First-principles data

With DFT (r2SCAN), we obtain for CaAu(SeO3)2 (C2/c) a bulk modulus K of 52 GPa.
With r2SCAN shifted to the HSE06 gap, we obtain for ScRhO3 (Pnma) a long-wavelength index of refraction of 2.60, an ion-clamped dielectric constant of 6.78, a n at 589 nm of 2.78, a double refraction at long wavelengths of 0.101, a double refraction for 589 nm light of 0.115 and an Abbe number Vd of 11.
Calculations on NiBi2 (Pnma) with r2SCAN+rVV10 yield an ε2 at 0.5 eV excluding the intraband (Drude) term of 80, an ε2 at 0.75 eV excluding the intraband (Drude) term of 55, an ε2 at 1 eV excluding the intraband (Drude) term of 50, an ε2 at 1.25 eV excluding the intraband (Drude) term of 42, an ε2 at 1.5 eV excluding the intraband (Drude) term of 36 and an ε2 at 2 eV excluding the intraband (Drude) term of 27.
Calculations on CsKC2 (Pnma) with DFT (r2SCAN) yield a calculated V(∂Eg^dir/∂V) of 0.36 eV and a bulk modulus (K) of 19.4 GPa.
Calculations on C10H5BrCl2N2 (P21) with r2SCAN+rVV10 shifted to the HSE06 gap yield a direct optical absorption onset E_onset at 1 μm⁻¹ of 4.44 eV, a calculated absorption onset energy minus bandgap of 0.01 eV, a direct optical absorption onset E_onset at 10 μm⁻¹ of 4.78 eV, a direct-transition absorption coefficient α(589 nm) of 0.00 per μm and a maximum theoretical PV efficiency for a 0.5-micrometer-thick absorber (direct absorption only) of 0.0 %.
With DFT (r2SCAN), we obtain for LaCrO4Cl (C2/m) a mean Bader charge on lanthanum atoms of 2.26 e, a mean Bader charge on chromium atoms of 2.22 e, a mean Bader charge on chlorine atoms of -0.71 e and a mean Bader charge on oxygen atoms of -0.94 e.
Calculations on C10H9BrO3 (P21) with r2SCAN+rVV10 yield a distance to the convex hull of 280 meV atom⁻¹, a cohesive energy per atom of 4.92 eV atom⁻¹ and a crystallographic density Dx of 1.78 g/cm³.
With DFT (r2SCAN), we obtain for CaCu4P2 (R-3m) a stiffness coefficient c11 of 197 GPa, a stiffness coefficient c12 of 87.2 GPa, a stiffness coefficient c13 of 52.9 GPa, a stiffness coefficient c33 of 151 GPa, a stiffness coefficient c44 of 32.2 GPa and a stiffness coefficient c14 of 29.2 GPa.
Calculations on EuGdAuTe3 (P21/m) with r2SCAN+rVV10 yield a formation energy of -1.35 eV atom⁻¹.
Calculations on KGaThBr6 (P-31c) with r2SCAN+rVV10 yield a calculated band-gap energy of 3.49 eV.
With DFT (r2SCAN), we obtain for Ba3In2O4S2 (I4/mmm) a zz component of the In electric-field-gradient tensor in its principal axis system of 5.30 ×10²¹ V/m², an EFG asymmetry parameter η at the In site of 0.00, a magnitude of CQ(In) of 98.9 MHz, a highest NQR transition frequency for In of 16.5 MHz, a zz component of the O electric-field-gradient tensor in its principal axis system of 10.3 ×10²¹ V/m² and an EFG asymmetry parameter η at the O site of 0.31.
Calculations on La2Pd5Cu2In (P4/mbm) with DFT (r2SCAN) yield an ε1 at 633 nm of -0.77 and an imaginary part of the dielectric function at 633 nm of 23.